First-principles data

Co5Pd3 [Pmmm] by r2SCAN => mean atomic volume 12 Å³/atom
Co7Ge [Cmcm] by r2SCAN => theoretical density 8.93 g/cm^3, energy of cohesion 4.58 eV per atom, electronic density of states at the Fermi level N(E_F) 0.751 per eV per atom
NbGa3B2 [P2/c] by r2SCAN => magnetic moment 0.0 Bohr magnetons per atom
LiGdHfO4 [C2/m] by r2SCAN (remark: the magnetic order is undecided) => magnetic moment 0.0 Bohr magnetons per atom